r2SCAN with half a core hole run on a-In-Ga-O (cation ratio In:Ga = 1:1), O atom (neighbours Ga at 1.83 Å (which has 4 O), In at 2.03 Å (5 O), In at 2.24 Å (6 O)), quenched structure 5, no defects, broadening of 1 eV, energy axis shifted so the ZnO peak matches experiment (remark: not checked against measurements; a learned potential made the glass) finished: absolute height of the 1st of 3 peaks in the oxygen K-edge absorption spectrum = 1.16 Mb, O K-edge XAS peak cross-section (peak 2 of 3) = 0.64 Mb, O K-edge XANES peak cross-section (peak 3 of 3) = 0.44 Mb
HSE06 run on diamond cubic silicon (space group Fd3̄m), arsenic–zinc defect pair (AsSi–ZnSi), spin magnetic moments of 1 and 0 μB in charge states 0 and -1, respectively finished: acceptor ionization energy (0/-1) = 0.32 eV, transition level ε(0/-1) measured down from the CBM = 0.82 eV
r2SCAN+rVV10 run on Ge(100)-p(2×2) (clean, buckled dimers), gain peak (mostly the antisymmetric N-C stretch of CH3 bonded to N; the lower in wavenumber of 2 such) in the infrared difference spectrum (after less before, reacting groups only, field normal to the surface, 20 cm-1 line width) of the step Hf(NMe2)4 → Hf(NMe2)3* + NMe2*, lateral cell size 1.3 nm² (remark: the product may have lower forms) finished: harmonic frequency = 1043 1/cm
PBEsol on r2SCAN geometries run on K on Ru's site in amorphous Ru70Ta30, mean over sites (remark: not checked against measurements; a learned potential made the glass) finished: substitution energy relative to bulk K and bulk Ru = 5.31 eV
HSE06 on r2SCAN geometries run on amorphous GeSe₂ with one added Ir atom, most stable site in each amorphous cell, cell-averaged (remark: not checked against measurements; a learned potential made the glass; the guest binds to a flaw of the glass in some cells; inside a band) finished: transition level ε(+2/+1) measured from the VBM = -0.28 eV
HSE06 (relaxed in HSE06) run on interstitial O in a-InGaZnO₄ cooled at a rate of 3 K ps⁻¹, at a site where it rests at charge 0 as a peroxide ion, with O bonded to Zn at 2.08 Å, Ga at 2.20 Å, Zn at 2.21 Å, and O bonded to Ga at 1.93 Å, In at 2.20 Å, Fermi level at the conduction band minimum, against ½O2 (remark: a learned potential made the glass; not checked against measurements, and a related check on crystals missed; one site in one model; includes a lasting rearrangement of the glass) finished: formation energy in charge state -2 = -1.44 eV
HSE06 run on in-layer Mn interstitial defect in free-standing ML 2H-MoTe₂ (remark: the spin is unsure; such sites, shapes and spins missed their lab check) finished: net spin polarization N_↑ − N_↓ in the -1 charge state = 4 μB
r2SCAN run on AlSb (space group F-43m), Ge on Al's site at the Al core of the 90° Shockley partial, Burgers vector 1/6⟨112⟩, line along ⟨110⟩, glide plane (111), core structure: glide set, with the double-period reconstruction, one defect per 17.5 Å of line (remark: this method missed its lab check in Si; includes the potential of a charged line, which depends on the cell) finished: defect–dislocation interaction energy at defect charge q = +1, with attraction counted as positive = 1.02 eV
LAK on r2SCAN geometries run on amorphous In-Zn oxide (In:Zn = 1:3), O atom (bonded to 1 In and 3 Zn; to 1 In and 4 Zn without the defect; 3.28 Å from the defect) at an O vacancy holding one H (charge -1; as H on metal; the missing O was bonded to 1 In and 3 Zn; nearest metals Zn at 1.9 Å, Zn at 2.0 Å, Zn at 2.1 Å, In at 2.2 Å and Zn at 3.1 Å) (remark: such values missed their lab check; a learned potential made the glass; it may ionize in a larger cell; metals trap two of the electrons, and in HSE06 such forms are almost never as stable as charge +1) finished: ¹⁷O quadrupole coupling constant (C_Q) = 2.04 MHz
PBEsol on r2SCAN+rVV10 geometries run on substrate-free ZrO₂ film with a thickness of 6 cation layers, cut parallel to the (010) plane of the polar Pca21 crystal, bulk P along [001], H₂O surface density of 1 per 27 Å² on each of the two faces (remark: the same calculation in r2SCAN+rVV10 missed its lab check; the bare film is only metastable) finished: total-energy change on adsorption per H₂O added to the pristine slab (negative if stabilizing) = -1.731 eV
ωB97M(2) with measured sublimation enthalpies run on reaction Ir(hfac)(CO)2(g) + 9/7 (CH3)3CNH2(g) → Ir(s) + 24/7 C2H2(g) + 9/7 HCN(g) + 4 CO(g) + 1/2 H2(g) + 6 HF(g), hfac: hexafluoroacetylacetonate (remark: the same calculation in ωB97M-V missed its lab check) finished: ΔH_298K for the reaction = 10.60 eV
BEEF-vdW + harmonic transition-state theory on rescaled rev-vdW-DF2 geometries and vibrations run on inward diffusion of F at the Si-terminated NiSi2(111) surface, the most weakly bound atom of an adsorbed layer of 5.9 F atoms/nm² (3 per cell), with the others left on the surface, from its most stable site up to 2.58 Å deep to that 2.58 to 5.16 Å deep (remark: not checked against measurements; a whole plane shifted sideways, so it may depend on the slab's size) finished: base-10 logarithm of the rate constant in s⁻¹ at 200 °C = 2.8, base-10 logarithm of the rate constant in s⁻¹ at 300 °C = 4.5, base-10 logarithm of the rate constant in s⁻¹ at 400 °C = 5.7
r2SCAN+rVV10 run on layered hexagonal (held flat) ZnO with Ca on 25% of the cation sites, clamped to the wurtzite phase's (0001) plane at -3% biaxial strain, one quasi-random Zn36Ca12O48 cell finished: effective coordination number of zinc = 3.4, average bond length lav of Zn = 1.897 Å, effective coordination number of calcium = 4.4, average bond length lav of Ca = 2.216 Å, effective coordination number of oxygen = 3.1, average bond length lav of O = 1.930 Å
HSE06 on r2SCAN geometries run on a-In-Ga-O (cation ratio In:Ga = 3:1), O atom (neighbours In at 2.11 Å (which has 5 O), In at 2.23 Å (5 O), In at 2.25 Å (6 O), In at 2.30 Å (6 O); 3.38 Å from the defect) at an O vacancy holding one H (charge +1; as H on metal; the missing O was bonded to 4 In; nearest metals In at 2.2 Å, In at 2.3 Å, In at 2.3 Å, In at 2.4 Å and In at 3.6 Å) (remark: such values missed their lab check; a learned potential made the glass) finished: ¹⁷O quadrupole coupling constant (C_Q) = -2.17 MHz, quadrupole asymmetry parameter η = 0.56
rev-vdW-DF2 with HSE06 band edges run on rock-salt lead selenide (space group Fm3̄m), interstitial ruthenium (Ruᵢ), using elemental reference phases for the atomic chemical potentials (remark: a lower state may be missing; not checked against measurements) finished: formation energy for EF in the middle of the band gap = 3.14 eV, most stable charge state with the Fermi level at midgap = 1 e
r2SCAN ΔSCF on HSE06 geometries run on a-HfO₂/a-In₂O₃ stack, O atom (bonded to 1 H at 0.97 Å and 3 In at 2.11 to 2.35 Å; bonded to the added H; 2.3 Å into the amorphous In2O3 from the interface) at an O vacancy with added NH (charge +5; spin moment 1 μB; 1.3 Å into the amorphous In2O3 from the interface) in a stack (remark: atoms' shifts narrowly missed their lab check; one small model of the interface; the mean of any spin-split line; includes a wider rearrangement of the stack; atoms move off their sites; the passivant doesn't stay bonded at the defect) finished: change in the same atom's O 1s binding energy on introducing the defect = 2.41 eV
ωB97X-D3(BJ) run on gaseous NbF5(OMe2)⁻, doublet, anion of: (dimethyl ether)pentafluoroniobium finished: E_ZPE = 2.504 eV
PBEsol ΔSCF on r2SCAN+rVV10 geometries run on bare Cu(111), C atom (bonded to 3 H and C; one of 6 alike) of intact adsorbed SiH2(NHtBu)2, coverage 0.67 per nm² (remark: its lab check passed, but had no case like this; the hole is probably overscreened in this small cell; a charge-transfer final state, so the main line may lie higher) finished: EB(C 1s) (EF = 0, calibrated to one experimental line) = 285.38 eV
RPBE//r2SCAN+rVV10 run on dimerized diamond(100)-(2×1) surface with a full monolayer of H, one per dimer atom, etch step H2O2(g) → H2O (near the surface, with no covalent bond to it) + O (on a further C and a further H), with the surface's C-H parted (the first reaction of H2O2 near the C-C back bond of (*C)2(*CH)CH), lateral cell area of 1.01 nm² (remark: r2SCAN+rVV10 missed its lab check on barriers; another bond may react more easily; its electronic state is in doubt) finished: energy barrier from the adsorbed state = 1.39 eV, transition-state energy vs. reactants at infinite separation = 1.47 eV, reverse barrier = 3.96 eV, effective activation energy Ea,eff (largest uphill climb from any state to a later one) = 1.47 eV
rev-vdW-DF2 run on Rh(C₂H₄) on Rh(100) finished: q_Bader(ads) = 0.08 e, work-function difference between the surface with and without the adsorbate, one adsorbate per 1.16 nm² = -0.52 eV, highest harmonic wavenumber of the adsorbate = 3108 1/cm
HSE06 on r2SCAN geometries run on a-Ga-Zn-O (cation ratio Ga:Zn = 2:1), O atom (bonded to 2 Ga and 1 Zn; 2.76 Å from the defect) at an O vacancy (charge 0; the missing O was bonded to 3 Ga; nearest metals Ga at 1.4 Å, Ga at 2.2 Å, Ga at 2.8 Å, Zn at 3.3 Å and Ga at 3.3 Å) (remark: such values missed their lab check; a learned potential made the glass) finished: ¹⁷O quadrupole coupling constant (C_Q) = 6.39 MHz
r2SCAN+rVV10 on r2SCAN geometries run on initially adsorbate-free W(110) slab with F added at an areal density of 21.2 nm⁻², recoil ejection of F from the surface, topmost F, bonded to 1 surface W atom, initial velocity along the outward normal, 0.85 nm² supercell, T = 0 K (remark: the same calculation in r2SCAN missed its lab check on differences between elements' cohesive energies) finished: energy cost of removing a neutral fluorine atom with all atomic positions fixed = 6.46 eV
DD-RSH-CAM run on cristobalite-like germanium diselenide (space group I4̄2d), substitutional palladium on the germanium site (PdGe) finished: Pd–Se nearest-neighbour bond length for charge -1 = 2.41 Å, Δr(Pd) from the lattice site, q = -1 = 0.39 Å, Pd–Se nearest-neighbour bond length for charge -2 = 2.45 Å, Δr(Pd) from the lattice site, q = -2 = 0.03 Å, Pd–Se nearest-neighbour bond length for charge -3 = 2.44 Å, Δr(Pd) from the lattice site, q = -3 = 0.62 Å
HSE06 run on hexagonal La2O3 (space group P-3m1), Ti on La's site (remark: less sure for a partly filled d or f shell; r2SCAN misplaces the host's 4f levels; a charge may not be stable; an unsure finite-size correction; the host's gap may be too narrow; this method missed its lab check) finished: transition level ε(-4/-5) measured down from the CBM = 0.02 eV